{"formula": "Be hopping along O-Ge(for Si⁴⁺)-O at a Si(110)/SiO2 interface, model B (around 8: Si-O-Si 129° and 139°) at +2.6% strain", "xc": "PET-MAD (a learned potential)", "energy difference for the hop (final minus initial) [eV]": -0.250, "migration barrier E_m [eV]": 0.533}
{"formula": "N hopping along O-Si⁴⁺-O in amorphous SiO2, model A (around 2: Si-O-Si 119° and 171°)", "xc": "PET-MAD (a learned potential)", "energy difference for the hop (final minus initial) [eV]": -0.054, "migration barrier E_m [eV]": 2.49}
{"formula": "S hopping along Si⁰-Si¹⁺-PH(for O) at a Si(111)/SiO2 interface, model E (entry 20: Si-Si 2.30 Å, Si-O-Si 127°)", "xc": "PET-MAD (a learned potential)", "energy difference for the hop (final minus initial) [eV]": -0.129, "migration barrier E_m [eV]": 1.35}
{"formula": "O hopping along Si⁰-Si³⁺-O at a Si(111)/SiO2 interface, model A (entry 2: Si-Si 2.34 Å, Si-O-Si 122°)", "xc": "PET-MAD (a learned potential)", "energy difference for the hop (final minus initial) [eV]": 4.44, "migration barrier E_m [eV]": 4.92}
{"formula": "single Ge diffusion step at +4.0% strain across the O–Sn–O unit, with Sn in place of Si(IV), at the SiO2-on-Si(110) boundary (structural model A, around site 12, 131° and 129° Si–O–Si bridges)", "xc": "PET-MAD (a learned potential)", "energy difference for the hop (final minus initial) [eV]": 0.370, "migration barrier E_m [eV]": 1.20}
{"formula": "Tl hopping along O-Si⁴⁺-O at a Si(001)/SiO2 interface, model A (around 22: Si-O-Si 148° and 130°)", "xc": "PET-MAD (a learned potential)", "energy difference for the hop (final minus initial) [eV]": 0.805, "migration barrier E_m [eV]": 0.978}
{"formula": "Si⁰–Si³⁺–O pathway for silicon migration in model A of the Si(001)–SiO2 interface (case 1: r_Si–Si = 2.39 Å, θ_Si–O–Si = 118°) strained by +4.2%", "xc": "HSE06 (CP2K, on a learned potential's structure)", "energy difference for the hop (final minus initial) [eV]": 1.95, "migration barrier E_m [eV]": 2.42}
{"formula": "O hopping along NH(for O)-Si⁴⁺-CH2(for O) in amorphous SiO2, model D (around 18: Si-O-Si 116° and 148°)", "xc": "hybrid DFT (HSE06)", "energy difference for the hop (final minus initial) [eV]": -1.22, "migration barrier E_m [eV]": 3.84}
{"formula": "C hopping along Si³⁺-O-Si⁴⁺ in amorphous SiO2 with an oxygen vacancy (across 1: Si-O-Si 115°) at +0.2% strain", "xc": "PET-MAD (a learned potential)", "energy difference for the hop (final minus initial) [eV]": -0.165, "migration barrier E_m [eV]": 0.718}
{"formula": "Na hopping along O-Si⁴⁺-O at a Si(001)/SiO2 interface, model B (around 15: Si-O-Si 143° and 135°) at -1.5% strain with charge +1", "xc": "PET-MAD (a learned potential)", "energy difference for the hop (final minus initial) [eV]": -1.03, "migration barrier E_m [eV]": 0.0953}
{"formula": "O hopping along Si⁰-Sn(for Si³⁺)-SiH2(for O) at a Si(111)/SiO2 interface, model E (entry 33: Si-Si 2.43 Å, Si-O-Si 131°)", "xc": "PET-MAD (a learned potential)", "energy difference for the hop (final minus initial) [eV]": -0.248, "migration barrier E_m [eV]": 1.61}
{"formula": "S hopping along Ge(for Si¹⁺)-Po(for O)-Ge(for Si⁴⁺) at a Si(111)/SiO2 interface, model C (across 30: Si-O-Si 144°)", "xc": "PET-MAD (a learned potential)", "energy difference for the hop (final minus initial) [eV]": 0.409, "migration barrier E_m [eV]": 1.21}
{"formula": "oxygen diffusion step along Si(2+)-CH2-Si(4+), where CH2 occupies the O position, at a thick SiO2-on-Si(001) interface (model F, across 28, Si-O-Si angle 167 degrees)", "xc": "PET-MAD (a learned potential)", "energy difference for the hop (final minus initial) [eV]": -0.160, "migration barrier E_m [eV]": 1.98}
{"formula": "B migration along the Si⁰-Si³⁺-O path at a rough Si(001)/SiO2 interface (entry 19, Si-Si bond length 2.35 Å, Si-O-Si angle 140°)", "xc": "HSE06 (CP2K, on relaxed structures)", "energy difference for the hop (final minus initial) [eV]": 1.24, "migration barrier E_m [eV]": 2.31}
{"formula": "S hopping along Si⁰-Si¹⁺-O at a Si(110)/SiO2 interface, model D (entry 57: Si-Si 2.41 Å, Si-O-Si 152°)", "xc": "HSE06 (CP2K, on a learned potential's structure, mesh: 2)", "energy difference for the hop (final minus initial) [eV]": 2.69, "migration barrier E_m [eV]": 3.31}
{"formula": "Be hopping along Si⁰-Si²⁺-O at a Si(001)/SiO2 interface, model A (entry 30: Si-Si 2.39 Å, Si-O-Si 141°) with charge +1", "xc": "hybrid DFT (HSE06)", "energy difference for the hop (final minus initial) [eV]": -0.648, "migration barrier E_m [eV]": 0.245}